second intermediate species formed as H$_{3}$PO$_{4}$ splits the titanium–oxygen bond of TiF$_{3}$-OTi(OH)$_{3}$ (a cluster mimicking TiO$_{2}$) in aqueous solution, 3 further explicit waters, etchant at 1 mol/L, a path on which the metal first binds the new group; at this point: with the bond whole and a new group other than water on the metal; ωB97M-V/SMD//B3LYP-D4; Wiberg bond index of the Ti–O bond to the leaving group: 0.48